{"formula": "a free-standing (010) film of 2 cation layers cut from polar orthorhombic (Pca21) HfO2", "case": "polar axis c, with 2 × (O replaced by 2 F) on each face per 26 Å² cell", "xc": "r2SCAN+rVV10", "remark": "not checked against measurements; it may have no barrier to the lower form; only metastable", "surface stress f along the 5.04 Å cell axis (f > 0 for tension) [N/m]": -0.86, "in-plane surface stress normal to the 5.04 Å lattice vector (positive = tensile) [N/m]": 0.10, "magnitude of the surface shear stress along the 5.04 Å cell edge [N/m]": 0.00}